With ωB97M-V/SMD//B3LYP-D4, we obtain for the aqueous oxidation of the Si-Si bond of SiH3-SiH3 (a cluster model of silicon) by H2O2 (no further explicit waters, etchant at 1 mol/L, one-step oxidation) (remark: this method missed its lab check) a gas-phase electronic part of the Gibbs energy barrier at 25 °C of 167.6 kJ/mol, a continuum solvation part of the Gibbs energy barrier at 25 °C of -51.3 kJ/mol, a zero-point part of the Gibbs energy barrier at 25 °C of 5.9 kJ/mol, a thermal enthalpy part of the Gibbs energy barrier at 25 °C of -0.8 kJ/mol and an entropic (-TΔS) part of the Gibbs energy barrier at 25 °C of 38.5 kJ/mol.
With r²SCAN on r²SCAN+rVV10 geometries, we obtain for a C atom (bonded to 2 H and 2 C; one of 2 alike) of intact adsorbed (1,3-cyclohexadiene)(methylcyclopentadienyl)iridium on clean Cu(111) (coverage 0.67 per nm²) (remark: partly dissociated, with a bond stretched by over 18%) a Bader charge of C (ground state) of 0.03 e.
Calculations on the reaction AlCl3* → AlCl2* + Cl* on Al-terminated θ-CuAl2(001) precovered with 1.1 iPr-amd per nm² (1.83 nm² cell, iPr-amd: N,N'-diisopropylacetamidinate) with optB88-vdW//rev-vdW-DF2 (remark: the same calculation in rev-vdW-DF2 missed its lab check on clean surfaces' barriers; the clean surface's cell may differ in width) yield an energy of the transition state less that on the clean surface, both relative to the gas of -0.26 eV.
With r²SCAN on HSE06 geometries, we obtain for a substitutional sulfur dopant adjacent to a substitutional tin dopant in Si-I (charge +1, spin 1/2, about C3v symmetry, nucleus: Si with 3 Si at 2.34 to 2.35 Å and 1 S at 2.41 Å, with the most spin, mean of 3 alike) (remark: probably depends on the cell's size) a net spin on the atom (in its Voronoi cell) of 0.122 electrons.
With DD-r²SCAN, we obtain for a lithium-on-aluminum substitution in w-AlN (net spin 1 μB at charge -1 and 0 μB at charge -2) (remark: such values missed their lab check) a relaxation energy (charge -1, from the geometry of charge -2) of 0.85 eV, a Huang Rhys factor (charge -1, from the geometry of charge -2) of 12, an effective phonon energy (charge -1, along the -1/-2 configuration coordinate) of 62 meV, a relaxation energy (charge -2, from the geometry of charge -1) of 0.97 eV, a Huang Rhys factor (charge -2, from the geometry of charge -1) of 13 and an effective phonon energy (charge -2, along the -1/-2 configuration coordinate) of 70 meV.
With LAK on r²SCAN geometries, we obtain for an In atom (bonded to 5 O; 3.40 Å from the defect) at interstitial H (charge +1; as a hydroxyl; nearest metals In at 2.7 Å, In at 2.8 Å, Zn at 2.8 Å, In at 2.9 Å and In at 3.1 Å) in amorphous In-Zn oxide (In:Zn = 2:1) (remark: such values missed their lab check, which had only other elements; a learned potential made the glass) a quadrupole coupling C_Q of ¹¹⁵In of 274 MHz.
Calculations on near-interface C interstitial in the nitrided SiO₂/4H-SiC(11-20) stack (0.9 Å into the 4H-SiC from interface 2, bonded to 1 C + 2 Si at charge +2, bonded to 4 Si at charge -2) with HSE06 (remark: one site in one model; one charge is only metastable; the defect moves or rebonds away from this site; its depth differs with its charge; this method missed its lab check; includes rebonding) yield a vertical level above valence band of 4H-SiC (charge +2 to +1) of 1.43 eV, a relaxation energy after the vertical transition (charge +2 to +1) of 1.71 eV and a mass-weighted displacement ΔQ between the charge states (+2/+1) of 18.0 amu^½ Å.
With r²SCAN ΔSCF on r²SCAN+rVV10 geometries, we obtain for a surface Hf atom (bonded to 6 O, and to N of the adsorbate; 0.8 Å below the adsorbate-free surface's top heavy atom; one of 2 alike) beside intact adsorbed Zr(NMe2)4 on clean monoclinic HfO₂(-111) surface (coverage 0.76 per nm²) (remark: its lab check passed, but had no case like this; its calibration, in a metal, may not carry over; less sure for a transition metal in a compound) a core-level Hf 4f7/2 binding energy (from the vacuum level of the adsorbate-free surface, calibrated to one measured line) of 21.34 eV.
With r²SCAN+rVV10//rev-vdW-DF2, we obtain for CHOH adsorbed on Mo(110) precovered with 1.1 PhMe per nm² (1.75 nm² cell) (remark: the same calculation in rev-vdW-DF2 missed its lab check on clean surfaces; an adsorbed state may be short-lived; the clean surface's cell may differ in width) a change in adsorption energy from the clean surface (positive if weaker) of 0.11 eV.
With LDA on r²SCAN+rVV10 geometries, we obtain for an unsupported (101) thin film of I41/amd anatase TiO₂ with a thickness of 6 metal-atom layers (2×1 cell, bare, doped with 2 Ga for Ti and 1 O vacancy per 39 Å² cell, dopants in the outermost cation layer) (remark: the same calculation in r2SCAN+rVV10 missed its lab check) a segregation energy from the film's middle (negative if favorable) of -0.347 eV per Ga.
Calculations on the reaction O-H* + In(NMe2)3 → O-In(NMe2)2* + HNMe2 (first ligand exchange) on hydroxylated α-phase Al₂O₃(0001) at 15.3 bridging OH per nm² (1.37 nm² cell) with HSE06-D3(BJ)//r²SCAN+rVV10 yield a lowest unoccupied level of the slab (after the step, with any gaseous product gone, relative to vacuum) of -1.02 eV.
With PBE0-D3(BJ) on r²SCAN+rVV10 geometries, we obtain for the reaction Hf-O + NH3 → Hf-NH2 + H-O of one molecule with one Hf-O bond in amorphous HfAl2O5 (at one 1.95 Å bond picked for a low transition state, with the attacked Hf bonded to 6 O, and the leaving O to 1 Al and 1 Hf at an angle of 161° to the bond) (remark: not checked against measurements; a learned potential made the glass; other bonds change too; the search is unsure in glasses with a metal; includes a lasting rearrangement of the glass) an energy of the molecule beside the bond before it reacts (relative to the free gas and the empty glass) of 0.76 eV.
Calculations on a C atom (in C4H12NOSi; bonded to 3 H and C; one of 3 alike) of the adsorbed product of the step O-SiH2(NHtBu)* + OH → O-SiH(NHtBu)(OH)* + H (earlier: SiH2(NHtBu)2 binds at O-H and loses NHtBu as tBuNH2) on silanol-terminated SiO₂ (α-cristobalite, (101) face) with 4.9 single ≡Si–OH sites per nm² (coverage 0.61 per nm²) with r²SCAN ΔSCF on r²SCAN+rVV10 geometries (remark: its lab check passed, but had no case like this; the product may have lower forms) yield a core-level C 1s binding energy (from the vacuum level of the adsorbate-free surface, calibrated to one measured line) of 290.27 eV.
Calculations on a Ga atom (bonded to 5 O; 3.87 Å from the defect) at an O vacancy (charge +2; the missing O was bonded to 3 Ga; nearest metals Ga at 2.4 Å, Ga at 2.7 Å, Ga at 2.8 Å, Ga at 3.0 Å and Ga at 3.0 Å) in Ga₂O₃ in the amorphous phase with LAK on r²SCAN geometries (remark: such values missed their lab check; a learned potential made the glass; the sign means little, as η is near 1) yield a quadrupole coupling C_Q of ⁷¹Ga of -19.9 MHz.
With DD-RSH-CAM, we obtain for the chlorine interstitial in BiSbTe₃ in P2/m (an ordered alloy) a distance from the Cl atom to its nearest neighbour, Te (charge +1) of 2.68 Å and a distance from the Cl atom to its nearest neighbour, Bi (charge -1) of 2.96 Å.
Calculations on crystalline GaAlAs₂ (P-4m2) with 3.4×10²⁰ cm⁻³ of Zn impurities at 3.12% Ga-site occupancy (ordered alloy, periodic array of neutral dopants, at the undoped r2SCAN lattice, no spin-orbit coupling) with TASK on r²SCAN geometries (remark: not checked against measurements) yield a number of free holes per dopant of 1.
With r²SCAN, we obtain for fcc Ir Σ5 (001) twist grain boundary containing Ta (one solute atom per 0.74 nm²) (remark: this method missed its lab check) a segregation energy from a substitutional site in bulk Ir (negative if bound) (most stable site) of -0.24 eV.
With PBEsol on HSE06 geometries, we obtain for a substitutional magnesium dopant adjacent to a substitutional tin dopant in diamond (C) (charge -1, spin 1/2, about C1 symmetry, nucleus: C with 3 C at 1.49 to 1.53 Å and 1 Mg at 2.00 Å, 2.14 Å from the atom with the most spin) an isotropic ¹³C hyperfine coupling a of 135 MHz, an axial ¹³C hyperfine coupling b (A∥ = a + 2b) of 30.2 MHz and a net spin on the atom (in its Voronoi cell) of 0.260 electrons.
With r²SCAN, we obtain for brittle cleavage parallel to the (100) crystallographic plane of Pb in Fm-3m (cut between atomic planes 2.50 Å apart) a rigid separation energy (at a rigid opening of 0.15 Å) of 0.016 J/m², a rigid separation energy (at a rigid opening of 0.3 Å) of 0.055 J/m², a rigid separation energy (at a rigid opening of 0.45 Å) of 0.110 J/m², a rigid separation energy (at a rigid opening of 0.6 Å) of 0.173 J/m², a rigid separation energy (at a rigid opening of 0.72 Å) of 0.225 J/m² and a rigid separation energy (at a rigid opening of 0.8 Å) of 0.261 J/m².
With r²SCAN on r²SCAN+rVV10 geometries, we obtain for the reaction Si-O + CH3OH → Si-OCH3 + H-O of one molecule with one Si-O bond in porous OSG (SiCOH) network of composition Si₂₇C₁₈O₄₅H₅₄ with three Si atoms for every two methyl groups (at one 1.61 Å bond picked for a low transition state, with the attacked Si bonded to 4 O, and the leaving O to 2 Si at an angle of 148° to the bond) (remark: not checked against measurements; the glass is a bond-switching model) an energy of the molecule beside the bond before it reacts (relative to the free gas and the empty glass) of -0.09 eV.
With harmonic transition-state theory on rev-vdW-DF2, we obtain for the bond scission of adsorbed BH₂ that gives BH* and H* on rhodium (100) (remark: this method missed its lab check on barriers) a log10 of the forward rate constant in s⁻¹ (200 °C) of 11.9, a log10 of the forward rate constant in s⁻¹ (300 °C) of 12.2, a log10 of the forward rate constant in s⁻¹ (400 °C) of 12.4 and a log10 of the backward rate constant in s⁻¹ (300 °C, per site at unit coverages) of 10.2.
Calculations on the etch step *MgCl + HCl(g) → *MgCl-Cl + H (on 1 O) (HCl splitting its H-Cl bond; once the site has reacted with 1 HCl) on bare MgO(100) (1.41 nm² cell) with r²SCAN+rVV10 yield a zero-point correction to the adsorption energy before reaction of 0.02 eV.
With LAK with a full core hole on r²SCAN geometries, we obtain for an O atom (neighbours Zn at 1.89 Å (which has 4 O), Zn at 2.04 Å (5 O), Zn at 2.09 Å (4 O), Zn at 2.10 Å (4 O)) in amorphous InGaZnO_x (In/Ga/Zn molar ratio 1/1/2) (defect-free, quenched sample 6, 1 eV broadening, energy scale calibrated to ZnO's measured peak) (remark: not checked against measurements; a learned potential made the glass) a peak cross-section of the O K-edge absorption (1st of 3 peaks) of 1.19 Mb, a peak cross-section of the O K-edge absorption (2nd of 3 peaks) of 1.22 Mb and a peak cross-section of the O K-edge absorption (3rd of 3 peaks) of 0.43 Mb.
Calculations on the homogeneous gas reaction VOCl₃ + CH₃ → VOCl₂ + CH₃Cl (abstraction route) with ωB97X-D3(BJ) yield an activation entropy at 298 K and 1 bar (from separated reactants, doublet path) of -112.4 J/(mol K) and a zero-point contribution to the activation enthalpy (from separated reactants, doublet path) of 7.2 kJ/mol.